Simulation summary

At the PBEsol level, LiScIrP (F-43m, cubic) (remark: doubtful: the gap is so narrow that the bands may be inverted) shows an electron effective mass m* of 0.18 m₀.
According to PBEsol, RbScTe₂ (R-3m, rhombohedral) has an electron effective mass m* of 0.58 m₀.
At the r²SCAN+D4 level, Cs3AsS3 (R3m) shows an electron effective mass m* of 0.61 m₀.
At the r²SCAN level, MgIn2Se3S (P1) shows an electron effective mass m* of 0.21 m₀.
According to r²SCAN+D3(BJ)-ATM+SOC, BaCaAg₂AsP (C2/m, monoclinic) (remark: doubtful) has an electron effective mass m* of 0.65 m₀.
At the PBEsol level, K₂YBiSe₄ (P2/m, monoclinic) (remark: doubtful) shows an electron effective mass m* of 0.32 m₀.
According to r²SCAN, Cd₂MnSe₃ (P6₃mc, hexagonal) (remark: not the ground state) has an electron effective mass m* of 0.10 m₀.
At the TASK level, Zr₃Pt₃GeSi₂ (Imm2, orthorhombic) (remark: doubtful) shows an electron effective mass m* of 1.07 m₀.